Within HSE06, a Zn substitutional on Si (Zn<sub>Si</sub>) in 3C-silicon carbide (μ<sub>tot</sub>(q = -1) = 1 μB, μ<sub>tot</sub>(q = -2) = 0 μB) (remark: such energies were too low in their lab check) is found to have a classical (Franck-Condon) emission energy for radiative electron capture at charge -1 of 0.49 eV, a vertical optical ionization energy, electron to the conduction band, initial charge state -2 of 1.24 eV, a vertical emission energy for recombination of a valence band hole with the defect in charge state -2 of 0.98 eV and an E<sub>opt</sub> (vertical), hole photoionization to the valence band from charge -1 of 1.73 eV.

A Zn substitutional on Si (Zn<sub>Si</sub>) in zinc-blende Si<sub>0.5</sub>Ge<sub>0.5</sub> (ordered-alloy cell, N↑ − N↓ equivalent to 2 μB with defect charge 0 and 1 μB with defect charge -1) was studied in HSE06 (remark: the spin is unsure; depends on the cell's size; such energies were too low in their lab check), where its classical (Franck-Condon) emission energy for radiative electron capture at charge 0 equals 0.87 eV, its vertical optical ionization energy, electron to the conduction band, initial charge state -1 equals 0.97 eV, its vertical emission energy for recombination of a valence band hole with the defect in charge state -1 equals 0.12 eV and its E<sub>opt</sub> (vertical), hole photoionization to the valence band from charge 0 equals 0.22 eV.